Calculated properties

Task: estimate the DFT-LDA result for LaPtSn (F4̄3m).
Answer: electronic density of states near the Fermi level (within about 0.2 eV) 1.844 states/eV per atom and mean Fermi speed 1.737 10⁵ m/s

Q: What does DFT (PBEsol) give for Au2CuIn (Pmmn)?
A: The electronic density of states near the Fermi level (within about 0.2 eV) is 0.304 states/eV per atom.

Task: estimate the DFT-LDA result for TiIr₂Ni (I4̄m2).
Answer: electronic density of states near the Fermi level (within about 0.2 eV) 1.097 states/eV per atom and mean Fermi speed 2.338 10⁵ m/s

Task: estimate the r2SCAN meta-GGA result for TiMnCo₄ (F4̄3m) (biaxial ε_∥ = +1.5%, (001) plane) (remark: doubtful).
Answer: electronic density of states near the Fermi level (within about 0.2 eV) 0.891 states/eV per atom, spin polarization ratio near the Fermi energy -55.16 % and largest atomic spin magnetic moment 3.551 Bohr magnetons

Q: What does r2SCAN meta-GGA give for AgAuGa₈ (C222) (remark: doubtful)?
A: The electronic density of states near the Fermi level (within about 0.2 eV) is 0.368 states/eV per atom.

Task: estimate the DFT (PBEsol) result for BaYFe₂O₅ (P4/mmm).
Answer: electronic density of states near the Fermi level (within about 0.2 eV) 0.401 states/eV per atom, spin polarization ratio near the Fermi energy -34.44 % and largest atomic spin magnetic moment 3.008 Bohr magnetons

Q: What does MGGAC give for La2Sc2HfZrPt4 (C222)?
A: The electronic density of states near the Fermi level (within about 0.2 eV) is 0.806 states/eV per atom.

Q: What does DFT (PBEsol) give for Hf₂Ni₃Cu₃ (R32) (lattice parameters set to Ti₂Ni₃Cu₃ values)?
A: The electronic density of states near the Fermi level (within about 0.2 eV) is 0.411 states/eV per atom.